DFT results

compound, symmetry, case, theory, remark, substitution energy E_sub [eV]
Be₂H₄BNO₃F₂, "R3, #146", "Ge_B defect, 1 in 4", r²SCAN+D3(BJ), -, 4.54
kesterite Cu₂ZnSnSe₄, "I4̄, #82", "Cl_Se defect, 1 in 20", r2SCAN meta-GGA, doubtful, 0.11
AgCu₄Zn₈, "C2/m, #12", "In_Zn defect (12-fold site), 1 in 16", r2SCAN meta-GGA, doubtful, 0.46
Pt₄Cu₂Al₉, "P1̄, #2", "Mn_Cu defect, 1 in 4", r²SCAN+rVV10, -, 0.33
ScCuHfSe4, Imma, "Co substituting for Cu, 1 in 4", r²SCAN+rVV10, -, 0.61
ordered MgSe₀.₅Te₀.₅, "R3m, #160", "Cl_Se defect, 1 in 16", optPBE-vdW, doubtful: it includes the strain energy of another functional's geometry, 0.96
fluorite-type PtAl₂, "Fm3̄m, #225", "Sn_Pt defect, 1 in 16", r2SCAN meta-GGA, doubtful, 2.88
YScO₃, "R3, #146", "Pb_Sc defect (site 2 of 2), 1 in 8", DFT (PBEsol), -, 7.05
ilmenite ZnSnO₃, -, "Nb_Zn defect, 1 in 8", BEEF-vdW, doubtful: it includes the strain energy of another functional's geometry, -1.14
chalcopyrite CdGeAs₂, "I4̄2d, #122", "Te_Cd defect, 1 in 8", HSE06 hybrid DFT, doubtful: it includes the strain energy of another functional's geometry, 2.23
AlB₂, "P6/mmm, #191", "Ge_Al defect, 1 in 8", r²SCAN+D3(BJ), -, 2.76
Rb₂FeSe₂O₆, "R3̄m, #166", "Ag_Fe defect, 1 in 4", r2SCAN meta-GGA, -, 0.74